Calculated properties

Within GFN1-xTB (tight binding), 4H-Ge (P63/mmc) (-4.5% biaxial strain in the (0001) plane) is found to have a lowest zone-center optical phonon frequency (negative if imaginary) of 28.28 cm⁻¹.

Within MACE-MPA-0 (machine-learned potential), NbHf₃O₈ (P4̄m2, no. 115) is found to have a lowest zone-center optical phonon frequency (negative if imaginary) of -40.02 cm⁻¹.

Ga₂Ca (P6₃/mmc, no. 194) (under biaxial strain of +2% in the (0001) plane, other dimensions fixed) was studied in GGA-PBEsol, where its lowest zone-center optical phonon frequency (negative if imaginary) equals 104.6 cm⁻¹.

Within GGA-PBE, Zn₂SeTe (P3m1, no. 156) is found to have a lowest zone-center optical phonon frequency (negative if imaginary) of 37.99 cm⁻¹.

PdCoGeSi (Pm, no. 6) was studied in PET-OMat-S (machine-learned potential), where its lowest zone-center optical phonon frequency (negative if imaginary) equals 96.68 cm⁻¹.

Within EAM (force field), WTi (Cmme, no. 67) is found to have a lowest zone-center optical phonon frequency (negative if imaginary) of 63.69 cm⁻¹.

Within GGA-PBEsol, delta′-NbN (uniaxial [0001] strain of +3%) is found to have a lowest zone-center optical phonon frequency (negative if imaginary) of 177.0 cm⁻¹.

Within MACE-MPA-0 (machine-learned potential), Pb2TiRuO6 (P4/mmm) is found to have a lowest zone-center optical phonon frequency (negative if imaginary) of -100.7 cm⁻¹.

Within GGA-PBEsol, a 2D form of InTe (constrained to the InSe lattice) is found to have a lowest zone-center optical phonon frequency (negative if imaginary) of 29.18 cm⁻¹.

Within PET-OMat-S+D3(BJ) (machine-learned potential), CSi5N8 (I-4) is found to have a lowest zone-center optical phonon frequency (negative if imaginary) of 285.9 cm⁻¹.

FeAgOSe (R3m, no. 160) was studied in PET-OMat-S (machine-learned potential), where its lowest zone-center optical phonon frequency (negative if imaginary) equals 26.48 cm⁻¹.

AlGa₂N₃ (P3̄m1, no. 164) (at a pressure of 3 GPa) was studied in SevenNet-l3i5 (machine-learned potential), where its lowest zone-center optical phonon frequency (negative if imaginary) equals 97.37 cm⁻¹.

Within GGA-PBEsol, Nowotny–Juza ZnLiN (-0.8% (110) biaxial strain) is found to have a lowest zone-center optical phonon frequency (negative if imaginary) of 339.5 cm⁻¹.

Al₂GaSb₃ (I4̄m2, no. 119) (uniaxial [001] strain of -0.5%) was studied in MACE-MPA-0 (machine-learned potential), where its lowest zone-center optical phonon frequency (negative if imaginary) equals 59.64 cm⁻¹.

rhombohedral GeTe (under biaxial strain of +2% in the (0001) plane, other dimensions fixed) was studied in PET-OMat-S (machine-learned potential), where its lowest zone-center optical phonon frequency (negative if imaginary) equals 90.32 cm⁻¹.

Within GGA-PBEsol, MgInSe2I (P2/m) is found to have a lowest zone-center optical phonon frequency (negative if imaginary) of 31.50 cm⁻¹.

Within GGA-PBE, In₂PSb (P3m1, no. 156) is found to have a lowest zone-center optical phonon frequency (negative if imaginary) of 36.43 cm⁻¹.

Zn₅CaO₆ (R3, no. 146) was studied in rigid-ion Morse (force field), where its lowest zone-center optical phonon frequency (negative if imaginary) equals 108.9 cm⁻¹.

Ga₄InAs₅ (R3m, no. 160) was studied in GGA-PBE, where its lowest zone-center optical phonon frequency (negative if imaginary) equals 36.53 cm⁻¹.

beta-MgCl₂ (P3̄m1, no. 164) (+0.5% (0001) biaxial strain) was studied in r²SCAN+D3(BJ), where its lowest zone-center optical phonon frequency (negative if imaginary) equals 162.8 cm⁻¹.

Within SevenNet-l3i5 (machine-learned potential), Sn₄Cu₃Au (P2/m, no. 10) is found to have a lowest zone-center optical phonon frequency (negative if imaginary) of 28.76 cm⁻¹.

Within LAK, BaB₆ (Pm3̄m, no. 221) is found to have a lowest zone-center optical phonon frequency (negative if imaginary) of 189.1 cm⁻¹.

LaYO3 (P3m1) (-0.5% biaxial strain in the (10-10) plane) was studied in GGA-PBEsol, where its lowest zone-center optical phonon frequency (negative if imaginary) equals 120.4 cm⁻¹.

Within PET-OMat-S+D3(BJ) (machine-learned potential), InNaSe₂ (R3̄m, no. 166) (+2.4% [11̄00] uniaxial strain, lateral dimensions fixed) is found to have a lowest zone-center optical phonon frequency (negative if imaginary) of 89.11 cm⁻¹.